1. Hg2O5Te (Pna21): r2SCAN+rVV10 formation energy -0.81 eV/atom